{"compound": "GaN", "system": "Mn(Ga)–V(Ga), charge +1, spin 2, about C1 symmetry, nucleus: Ga with 4 N at 1.93 to 1.94 Å, 4.53 Å from the atom with the most spin", "method": "r2SCAN on HSE06 geometries", "remark": "a state with opposed spins is lower; the ground state is unsure", "quadrupole coupling eQVzz/h of ⁶⁹Ga [MHz]": 7.91, "net spin on the atom (in its Voronoi cell) [electrons]": -0.004}